First-principles data

With LC-ωPBE-D3(BJ)/SMD//B3LYP-D4, we obtain for the aqueous cleavage of the Ge-O bond of GeH(SiH3)2-OH (a cluster model of SiGe) by HCl (3 further explicit waters, etchant at 1 mol/L, its parts already together, associative path) (remark: this method missed its lab check; no saddle was found, so a constrained structure stands in for it) a G_rel(TS2) at 25 °C (Ge–O bond rupture, isolated reactants = 0) of -9.7 kJ/mol.

Calculations on the aqueous oxidation of the Si-Si bond of Si(OH)3-SiH2CH3 (a cluster model of carbon-doped silicon) by peracetic acid (explicit solvation by 3 extra waters, 1 molar etchant, oxidation in more than one elementary step) with ωB97M-V/SMD//B3LYP-D4 (remark: this method missed its lab check; in ωB97M-V/SMD it lies below a neighboring minimum, so is no barrier from that side) yield a ΔG‡(TS2, H transfer) measured from the separated reactants at 25 °C of 57.4 kJ/mol.

Calculations on aqueous-phase rupture of the Zr–O linkage in Zr(OH)₃-OZr(OH)₃, a cluster mimicking ZrO₂, by a pair of HF molecules (3 more waters included explicitly, 1 mol dm⁻³ etchant with its components already associated, metal first takes up the new ligand) with r2SCAN-D4/SMD//B3LYP-D4 (remark: this method missed its lab check; the vibrations don't confirm a saddle; includes the metal's uptake of water; the metal may hold too few waters; forms with a further bridge, which can be much lower, were left out) yield a ΔG‡(TS2, H transfer) measured from the separated reactants at 25 °C of -105.1 kJ/mol.

Calculations on Si–H bond scission by F⁻(aq) in the silicon model cluster SiH(SiH₃)₂–H (no added explicit water, 1 mol L⁻¹ etchant, associative reaction path) with ωB97M-V/SMD//B3LYP-D4 (remark: this method missed its lab check; no saddle was found, so a constrained structure stands in for it; in ωB97M-V/SMD it lies below a neighboring minimum, so is no barrier from that side; with so few waters the separated reactants lie too high, so the etchant seems too reactive) yield a G_rel(TS2) at 25 °C (Si–H bond rupture, isolated reactants = 0) of 61.1 kJ/mol.

With ωB97M-V/C-PCM//B3LYP-D4, we obtain for the Si–Si bond-breaking reaction between HF₂⁻ and Si(SiH₃)(SnH₃)(OH)-SiH₃, a cluster model for SiGeSn, in water (3 additional explicit water molecules, 1 M etchant, associative mechanism) (remark: this method missed its lab check; no saddle was found, so a constrained structure stands in for it) a G_rel of the second TS (Si–Si bond rupture, 25 °C, zero at the isolated reactants) of 69.5 kJ/mol.

With LC-ωPBE-D3(BJ)/SMD//B3LYP-D4, we obtain for aqueous Ge-Si scission with OH⁻ as the etching species (Ge(SiH₃)₂F-SiH₃ cluster for SiGe) (3 additional explicit water molecules, 1 M etchant, associative mechanism) (remark: this method missed its lab check; no saddle was found, so a constrained structure stands in for it) a G_rel(TS2) at 25 °C (Ge–Si bond rupture, isolated reactants = 0) of 107.4 kJ/mol.

With ωB97M-V/SMD//B3LYP-D4, we obtain for the aqueous cleavage of the W-O bond of WO2(OH)-OWO2OH (a cluster model of WO3) by F⁻ (3 further explicit waters, etchant at 1 mol/L, a path on which the metal first binds the new group) (remark: this method missed its lab check; no saddle was found, so a constrained structure stands in for it; includes the metal's uptake of water; the metal may hold too few waters; forms with a further bridge, which can be much lower, were left out) a G_rel(TS2) at 25 °C (W–O bond rupture, isolated reactants = 0) of -42.1 kJ/mol.

Calculations on Si-H cleavage by HF₂⁻(aq) in SiH(SiH₃)₂-H (cluster model for Si) (associative path, 1 extra explicit water, 1 M etchant) with ωB97M-V/SMD//B3LYP-D4 (remark: this method missed its lab check; no saddle was found, so a constrained structure stands in for it; with so few waters the separated reactants lie too high, so the etchant seems too reactive) yield a relative Gibbs energy of TS2 (Si-H cleavage and H transfer, 25 °C, separated reactants = 0) of 80.4 kJ/mol.

With LC-ωPBE-D3(BJ)/SMD//B3LYP-D4, we obtain for the aqueous cleavage of the Si-O bond of Si(OH)2-O in the ring Si(OH)2O(SiH2O)4 (a cluster model of SiO2) by HF with H3PO4 (3 further explicit waters, etchant at 1 mol/L, its parts already together, associative path) (remark: this method missed its lab check; in ωB97M-V/SMD it lies below a neighboring minimum, so is no barrier from that side) a ΔG‡(TS2, H transfer) measured from the separated reactants at 25 °C of 21.8 kJ/mol.

With r2SCAN-D4/SMD//B3LYP-D4, we obtain for the attack of HF₂⁻, accompanied by NH₄⁺, that cleaves the Ta–O bond of TaO(OH)₂-OTaO(OH)₂ (a molecular model of Ta₂O₅) in water (3 more waters included explicitly, 1 mol dm⁻³ etchant with its components already associated, metal first takes up the new ligand) (remark: this method missed its lab check; the vibrations don't confirm a saddle; includes the metal's uptake of water; the metal may hold too few waters; forms with a further bridge, which can be much lower, were left out) a Gibbs free energy of TS2 (Ta–F bond formation) relative to the separated reactants at 25 °C of -103.1 kJ/mol.

With LC-ωPBE-D3(BJ)/SMD//B3LYP-D4, we obtain for Si–O bond cleavage in the silicon oxynitride cluster model Si(OSiH₃)₂(NH₂)-OSiH₃ by H₃PO₄ in aqueous solution (3 additional explicit water molecules, 1 M etchant, associative mechanism) (remark: this method missed its lab check; no saddle was found, so a constrained structure stands in for it) a Gibbs free energy of TS2 (Si–O bond cleavage with H transfer) relative to the separated reactants at 25 °C of 25.8 kJ/mol.

Calculations on In-As bond breaking by H2O in the water-solvated In(OH)₂(H₂O)-AsH₂ cluster model of InAs (hydrolyzed in pure water, 4 more waters included explicitly) with ωB97M-V/C-PCM//B3LYP-D4 (remark: this method missed its lab check; in ωB97M-V/SMD it lies below a neighboring minimum, so is no barrier from that side; includes the metal's uptake of water; the metal may hold too few waters) yield a G_rel(TS2) at 25 °C (In–As bond rupture, isolated reactants = 0) of 29.8 kJ/mol.

With r2SCAN-D4/SMD//B3LYP-D4, we obtain for the aqueous cleavage of the Si-O bond of Si(OSi(OH)3)2(OH)-OSi(OH)3 (a cluster model of SiO2) by water (helped by H3PO4) (3 additional explicit water molecules, 1 M etchant, associative mechanism) (remark: this method missed its lab check; in ωB97M-V/SMD it lies below a neighboring minimum, so is no barrier from that side) a ΔG‡(TS2, H transfer) measured from the separated reactants at 25 °C of 52.5 kJ/mol.

Calculations on the aqueous oxidation of the Si-P bond of SiH2(OH)-PH2 (a cluster model of phosphorus-doped silicon) by H2SO5 (multi-step oxidation pathway, 3 extra explicit waters, 1 mol L⁻¹ pre-associated etchant) with LC-ωPBE-D3(BJ)/SMD//B3LYP-D4 (remark: this method missed its lab check; in ωB97M-V/SMD it lies below a neighboring minimum, so is no barrier from that side) yield a ΔG(separated reactants → TS2) at 25 °C with 2 H transfers in TS2 of -341.1 kJ/mol and a Gibbs free energy change at 25 °C on going from the separated reactants to transition state 4 (breaking of the Si-P bond) of -350.3 kJ/mol.